Task: estimate the r²SCAN result for a neutral vacant Cr site (VCr) in cubic CrNi₇ (space group #225) (32-atom cell, Ni-rich) (remark: doubtful).
Answer: formation energy E_f 1.42 eV

Q: What does r2SCAN+D3(BJ) give for a neutral vacant Sn site (VSn) (site 1 of 2) in orthorhombic CsKCdSn (space group #38) (32-atom cell, from the pure elements) (remark: doubtful)?
A: The formation energy E_f is 1.60 eV.

Task: estimate the GGA-PBEsol result for triclinic KAgReBrCl₅ (space group #1).
Answer: formation enthalpy -0.90 eV atom⁻¹

Q: What does EAM (force field) give for rhombohedral NiAgCu₂ (space group #160)?
A: The K_0 is 117 GPa.

Q: What does GGA-PBEsol give for the (112̄0) surface plane of trigonal TlCdAsBr₆ (space group #149) (10.4 Å film)?
A: The valence band maximum below the vacuum level is 6.63 eV.

Task: estimate the r²SCAN result for an ultrathin sheet of rhombohedral TiTe₂ (space group #166) (1 layer).
Answer: electronic density of states near the Fermi level (within about 0.2 eV) 0.416 states/eV per atom

Task: estimate the GAM result for Nb substituting for Hf (NbHf) (14-fold site) in trigonal Hf₆CoP₂ (space group #157) (1 in 18).
Answer: electronic density of states near the Fermi level (within about 0.4 eV) 0.635 states/eV per atom

Task: estimate the MVS result for Bi substituting for S (BiS) in a sheet of SnSSe (1 in 12).
Answer: net spin magnetization integrated over the cell 1 Bohr magnetons and maximum spin magnetic moment on a single atom 0.363 Bohr magnetons

Task: estimate the GGA-PBEsol result for the (110) surface plane of tetragonal Cr₄Al (space group #87) (18.1 Å film).
Answer: workfunction 3.97 eV

Q: What does MACE-MPA-0 (machine-learned potential) give for tetragonal Ba₂AgAuO₄ (space group #123)?
A: The cell volume per atom is 19.2 A^3/atom.

Q: What does r2SCAN+SOC give for P substituting for C (P_C) (next to 2 Hf and 4 V) in tetragonal Hf₂VC₃ (space group #139) (1 in 15)?
A: The electronic density of states near the Fermi level (within about 0.4 eV) is 0.304 states/eV per atom.

Q: What does r2SCAN+SOC give for W substituting for Nb (WNb) in hexagonal ZrNbRuC (space group #187) (1 in 8)?
A: The electronic density of states near the Fermi level (within about 0.4 eV) is 0.598 states/eV per atom.

Q: What does LDA give for the (100) surface of NbVB (space group I4/mmm) (9.9 Å film)?
A: The workfunction is 4.24 eV.

Task: estimate the SevenNet-l3i5 (machine-learned potential) result for the (010) surface plane of orthorhombic BeCdSe₂ (space group #26) (7.0 Å film).
Answer: γ_surf 0.33 J m-2

Task: estimate the PET-OMat-S (machine-learned potential) result for the (010) surface plane of monoclinic ZnWO₄ (space group #14) (9.3 Å film).
Answer: γ_surf 0.32 J m-2

Q: What does r²SCAN give for Ag substituting for Rh (AgRh) (next to 8 In and 6 Rh) in tetragonal Rh₅AuIn₄ (space group #123) (1 in 20)?
A: The electronic density of states near the Fermi level (within about 0.4 eV) is 0.512 states/eV per atom.

Q: What does HISS give for monoclinic AgSnMnTe₃ (space group #11)?
A: The magnetic moment per atom is 0.67 μ_B/atom.

Q: What does LDA give for Sn substituting for Ga (SnGa) in tetragonal Ga₂S₂Se (space group #109) (1 in 12)?
A: The theoretical widest band gap in the vicinity of the Fermi level is 0.852 eV and the theoretical occupied-unoccupied gap is 0.119 eV.

Task: estimate the LDA result for Ge substituting for Al (GeAl) (site 2 of 3) in monoclinic In₄Al₃P₃As₄ (space group #8) (1 in 9) (remark: doubtful: it includes the strain energy of another functional's geometry).
Answer: substitution energy E_sub 1.70 eV

Q: What does EV93 give for the (100) surface plane of orthorhombic CaZnAl (space group #44) (9.0 Å film)?
A: The workfunction is 3.30 eV.

Q: What does PET-OMat-S (machine-learned potential) give for a neutral vacant Zr site (VZr) in hexagonal Sc₂ZrS₃ (space group #194) (36-atom cell, from the pure elements)?
A: The formation energy E_f is 0.63 eV.

Q: What does r²SCAN give for a neutral vacant Ce site (VCe) in ceria (CeO₂) (space group #225) (48-atom cell, O-rich) (remark: doubtful: it includes the strain energy of another functional's geometry)?
A: The formation energy E_f is 6.97 eV.

Q: What does GGA-PBEsol give for monoclinic AuSnSbTe₃ (space group #11)?
A: The minimum distance between any two atoms is 2.742 Å.

Q: What does HSE give for a neutral Zn antisite on the La site (ZnLa) in rhombohedral LaZnPS (space group #166) (32-atom cell)?
A: The theoretical widest band gap in the vicinity of the Fermi level is 1.002 eV and the theoretical occupied-unoccupied gap is 0.000 eV.